Calculated properties

compound, symmetry, system, method, remark, substitutional energy [eV]
Sc-Pt-Pd-Zn compound Sc₄PtPd₂Zn, "R3̄m, No. 166", "Hf_Sc (14-fold site), sublattice concentration 1/16", GGA-PBEsol, -, 0.54
Pt₃Si (platinum silicide), "Pnma, No. 62", "Al_Si, sublattice concentration 1/8", PET-OMAD-S (machine-learned potential), -, -0.49
Ba-Zn-Sn compound Ba₂Zn₆Sn₃, "P31m, No. 157", "Cs_Ba, sublattice concentration 1/6", r2SCAN+SOC, doubtful: it includes the strain energy of another functional's geometry, 1.91
Ga₃In₃P₅As, "Pm, No. 6", "Ge_Ga (site 1 of 3), sublattice concentration 1/6", r²SCAN, -, 1.57
ScNi2B, P3212, "Cu substituting for Ni, 1 in 18", r2SCAN+rVV10, -, 0.82
Th3P4-type Pa₃As₄, -, "Ge_As, sublattice concentration 1/16", GGA-PBEsol, -, 1.00
Cu3N, Pm-3m, "Ge substituting for N, 1 in 8", HSE, doubtful, 2.36
Au₂BaSiSe₄, "I222, No. 23", "Sn_Si, sublattice concentration 1/4", GGA-PBEsol, -, 0.40
MoN (molybdenum nitride), "P6₃/mmc, No. 194", "Fe_Mo (site 2 of 2), sublattice concentration 1/16", MACE-MPA-0 (machine-learned potential), -, 0.73
alpha-Cr₂Ti, -, "Ta_Ti, sublattice concentration 1/8", GGA-PBEsol, -, -0.19
Hf-Mn-Ir compound Hf₃Mn₂Ir, "P4/mmm, No. 123", "Ni_Mn, sublattice concentration 1/8", GGA-PBEsol, -, -0.52
Zr-Cu-Ga compound ZrCuGa, "Pnma, No. 62", "Li_Cu, sublattice concentration 1/8", HSE, -, 0.43